Calculated properties

When BiSc4Te3 (space group P-6m2) is calculated with r²SCAN+rVV10, the density is 6.18 g/cm³, the energy above competing phases is -1 meV/atom, the cohesive energy is 4.61 eV/atom and the states at Fermi level is 0.53 per eV per atom.
We ran r2SCAN on CaGdO2 (space group R-3m) and found that its bulk modulus is 135 GPa.
When interstitial H in rock-salt ZnO (space group Fm-3m) is calculated with a hydrogen-like model (on r²SCAN's band mass) (remark: a hydrogen-like estimate), the defect's donor level, below the conduction-band bottom is 0.01 eV and the defect's deepest level, from the nearer band edge is 0.01 eV.
When a neutral magnesium vacancy in K2MgTe2 (space group Ibam) (magnesium chemical potential at its upper limit) is calculated with r²SCAN+rVV10, the formation energy is 3.70 eV.
When SrBiO3 (space group P21/c) is calculated with r2SCAN, the calculated least direct gap is 1.44 eV.
When Y3NiAl3Ge2 (space group P-62m) is calculated with r2SCAN, the calculated band gap is 0.00 eV.
When the La4AuGe3 (001) surface (space group Pmm2) is calculated with r2SCAN (remark: on the first side of (001), with the saddle 0.10 eV below the gas), the barrier to splitting gaseous NH3 in r2SCAN is 0.00 eV.
When TiNiSi-type MnNiGe is calculated with r2SCAN, the formation energy is -0.32 eV/atom.